Calculated properties

Formula	System	Functional	Remark	Result
formation of AlF* and CH3CH(CH2)CH3* from Al(CH3CH(CH2)CH3)F* on the NiAl(100) surface terminated by aluminum	-	optB88-vdW//rev-vdW-DF2	the same calculation in rev-vdW-DF2 missed its lab check; the saddle has no imaginary mode on a rigid slab; the barrier may be too low, as DFT didn't follow the whole path	activation barrier from the adsorbed reactant 0.42 eV
SiH3CH3(ads) → SiH2CH3(ads) + H(ads) on Si-terminated tetragonal WSi2(112), N(CH3)2-precovered at 4.0 nm⁻²	1.24 nm² of surface per periodic cell	rev-vdW-DF2	this method missed its lab check on clean surfaces' barriers	activation barrier from the adsorbed reactant 0.94 eV; reverse activation barrier from the separately adsorbed products 1.50 eV; energy of the transition state relative to the gas-phase reactant 0.65 eV
Ir(acac)(CO)2* → Ir(acac)(CO)* + CO* on Ir(111) with 11.2 Al per nm² preadsorbed	1.61 nm² cell, acac: acetylacetonate	rev-vdW-DF2	this method missed its lab check on clean surfaces' barriers; the surface itself rearranges; a bond is so stretched that an adsorbate may be little more than its pieces; the layer rearranges into a higher form than its reference, and a lower one may exist; it may split as it lands; the search may have missed a lower arrangement of the layer; a lower path, on which other bonds change too, may exist; DFT didn't follow the whole path	activation barrier from the adsorbed reactant 0.67 eV
reaction ScCp2Cl* → Sc(cyclo[CCHCHCHCH])CpCl* + H* on Al/Sc-terminated Al3Sc(111) precovered with 10.3 H per nm²	2.03 nm² of surface per periodic cell	r2SCAN+rVV10//rev-vdW-DF2	the same calculation in rev-vdW-DF2 missed its lab check on clean surfaces' barriers	activation barrier from the adsorbed reactant 1.28 eV; energy of the transition state less that on the clean surface, both relative to the gas 0.95 eV
surface reaction CH3CH2CH2_ads → CH3CHCH2_ads + H_ads on Ti5Si3(0001), Si/Ti termination	-	optB88-vdW//rev-vdW-DF2	the same calculation in rev-vdW-DF2 missed its lab check; the program warned about an electronic state	activation barrier from the adsorbed reactant 0.90 eV
dissociation of adsorbed HCHO into adsorbed CH2 and O on PF3-precovered Mo(110) (3.6 PF3 per nm²)	1.12 nm² of surface per periodic cell	r2SCAN+rVV10//rev-vdW-DF2	the same calculation in rev-vdW-DF2 missed its lab check on clean surfaces' barriers	activation barrier from the adsorbed reactant 0.55 eV; reverse activation barrier from the separately adsorbed products 2.10 eV; energy of the transition state less that on the clean surface, both relative to the gas 0.04 eV
CH3CCHCCH2* dissociation to CH2CCHCCH2* + H* over Al-precovered, Al-terminated RuAl(100) (7.4 adatoms/nm²)	1.07 nm² of surface per periodic cell	rev-vdW-DF2	this method missed its lab check on clean surfaces' barriers	activation barrier from the adsorbed reactant 1.27 eV; reverse activation barrier from the separately adsorbed products 1.17 eV; energy of the transition state less that on the clean surface, both relative to the gas -0.48 eV
surface reaction CH3CH2CH2CH_ads → CH3CH2CH2C_ads + H_ads on CoSi2(110), Co/Si termination	-	rev-vdW-DF2	this method missed its lab check	activation barrier from the adsorbed reactant 1.38 eV
reaction Ti(N(CH3)2)2Cl* → Ti(N(CH3)2)2* + Cl* on Si/Ti-terminated C54-TiSi2(131) (axes a < b < c)	-	rev-vdW-DF2	this method missed its lab check; the barrier may be too low, as DFT didn't follow the whole path	activation barrier from the adsorbed reactant 0.93 eV
SiH2Cl2* dissociation to SiHCl2* + H* over Si-precovered, Si-terminated NbSi2(10-12) (13.7 adatoms/nm²)	1.53 nm² of surface per periodic cell	rev-vdW-DF2	this method missed its lab check on clean surfaces' barriers; the layer has a lower arrangement that the search missed; the surface itself rearranges	activation barrier from the adsorbed reactant 0.59 eV; energy of the transition state relative to the gas-phase reactant 0.14 eV
Ru(acac)3* → Ru(CH3C(O)CHC(CH2)O)(acac)2* + H* on Ru(10-15) with 8.9 H nm⁻² preadsorbed	1.69 nm² cell, acac: acetylacetonate	RPBE//rev-vdW-DF2	the reactant is unbound in this method, so this means little	activation barrier from the adsorbed reactant 0.12 eV
OH_ads → H_ads + O_ads on Ni2Al3(10-11), Al-terminated	-	rev-vdW-DF2	this method missed its lab check	activation barrier from the adsorbed reactant 0.83 eV
surface reaction AlH(CH3)2I* → AlH(CH3)2* + I* over η2-CuAl(001) (Al/Cu termination, b < c < a setting)	-	RPBE//rev-vdW-DF2	-	activation barrier from the adsorbed reactant 0.47 eV
the reaction SiClF2* → SiF2* + Cl* on Si-terminated ZrSi2(021) (axes c < a < b)	-	RPBE//rev-vdW-DF2	-	activation barrier from the adsorbed reactant 0.69 eV
formation of cyclo[C(CHCH)CH(O)CHCHCH]* and H* from cyclo[C(CHCH2)CH(O)CHCHCH]* on the Rh(100) facet	-	rev-vdW-DF2	this method missed its lab check	activation barrier from the adsorbed reactant 0.50 eV
reaction Ni(iPr-amd)2* → Ni(iPr-amd)* + iPr-amd* on Ni/Si-terminated NiSi(111) precovered with 3.9 Cl per nm²	1.54 nm² cell, iPr-amd: N,N'-diisopropylacetamidinate	r2SCAN+rVV10//rev-vdW-DF2	the same calculation in rev-vdW-DF2 missed its lab check on clean surfaces' barriers; the surface itself rearranges; the layer rearranges into a higher form than its reference, and a lower one may exist; an adsorbed state may be short-lived; the saddle has no imaginary mode on a rigid slab; the search may have missed a lower arrangement of the layer	activation barrier from the adsorbed reactant 0.50 eV
C–SiCl bond scission in cyclo[C(CH3)(SiCl)CHCHCHCH]* giving (MeCp)* + SiCl* on Si-terminated HfSi(210) (lattice axes b < c < a)	-	r2SCAN+rVV10//rev-vdW-DF2	the same calculation in rev-vdW-DF2 missed its lab check; a lower path, on which other bonds change too, may exist	activation barrier from the adsorbed reactant 0.77 eV
reaction AlH3(N(CH3)3)* → AlH3* + N(CH3)3* on Al/Co-terminated CoAl(110) precovered with 3.3 CH2CHCH2 per nm²	0.91 nm² of surface per periodic cell	RPBE//rev-vdW-DF2	only an estimate, as no saddle converged; the top lies below the separated reactants or products	activation barrier from the adsorbed reactant -0.04 eV; energy of the transition state relative to the gas-phase reactant -1.36 eV
reaction Co(tmeda)Cl2* → CoCl2* + tmeda* on Co/Si-terminated CoSi(100) precovered with 10.2 H per nm²	1.56 nm² cell, tmeda: tetramethylethylenediamine	rev-vdW-DF2	this method missed its lab check on clean surfaces' barriers; the barrier may be too high, as the path starts above the reactants' lowest state; only an estimate, as no saddle converged	activation barrier from the adsorbed reactant 0.83 eV; energy of the transition state relative to the gas-phase reactant -0.66 eV
decomposition of SiH3N(CH3)2* to N(CH3)2* + SiH3* on t-MoSi2(112) with Si termination and a precoverage of 8.1 CO/nm²	1.24 nm² of surface per periodic cell	RPBE//rev-vdW-DF2	the surface itself rearranges; the layer rearranges into a lower form than its reference; the layer has a lower arrangement that the search missed; counts from the reactant's rearranged layer; the top may be too high, as its layer is in a higher form than the reactant's; may include a further rebuilding of the surface; the reactant is unbound in this method, so this means little	activation barrier from the adsorbed reactant 3.63 eV
bond scission in Ta(CH3O)5(NH)* to give Ta(CH3O)5* and NH* on the N-terminated ε-TaN(10-11) slab	-	optB88-vdW//rev-vdW-DF2	the same calculation in rev-vdW-DF2 missed its lab check; a much lower path may exist	activation barrier from the adsorbed reactant 1.85 eV
splitting of CH2C(O)CHC(CH)O* into co-products CH2C(O)CHCO* and CH* on the (111) face of platinum	-	optB88-vdW//rev-vdW-DF2	the same calculation in rev-vdW-DF2 missed its lab check	activation barrier from the adsorbed reactant 0.91 eV
the reaction Hf(NH)F4* → Hf(NH)F3* + F* on Hf/N-terminated HfN(100)	-	RPBE//rev-vdW-DF2	-	activation barrier from the adsorbed reactant 1.25 eV
reaction iPr-amd* → CH3CH(CH3)NC(CH3)N* + CH3CHCH3* on Al/Cu-terminated θ-CuAl2(101)	iPr-amd: N,N'-diisopropylacetamidinate	r2SCAN+rVV10//rev-vdW-DF2	the same calculation in rev-vdW-DF2 missed its lab check	activation barrier from the adsorbed reactant 1.75 eV
SiH3N(C(CH3)(NCH(CH3)2))(CH(CH3)2)* → SiH2N(C(CH3)(NCH(CH3)2))(CH(CH3)2)* + H* on the Ni-terminated δ-Ni2Si(100) surface (axes b < a < c)	-	RPBE//rev-vdW-DF2	a lower, chelated state may have been missed; it probably has a faster way to split; the top lies below the separated reactants or products	activation barrier from the adsorbed reactant -0.10 eV
Al(C2H5)(CH3)* splitting into Al(CH3)* and C2H5* on the (110) facet of D0₂₃-ZrAl3, Al-terminated	-	optB88-vdW//rev-vdW-DF2	the same calculation in rev-vdW-DF2 missed its lab check; the top lies below the separated reactants or products	activation barrier from the adsorbed reactant -0.01 eV
surface AlH(CH3)2 splitting into AlH(CH3) and CH3, all adsorbed, on Al/Rh-terminated RhAl(110) precovered with 7.9 CH3 per nm²	1.01 nm² of surface per periodic cell	rev-vdW-DF2	this method missed its lab check on clean surfaces' barriers; the surface itself rearranges; the layer rearranges into a higher form than its reference, and a lower one may exist	activation barrier from the adsorbed reactant 1.29 eV; reverse activation barrier from the separately adsorbed products 1.05 eV; energy of the transition state relative to the gas-phase reactant 0.79 eV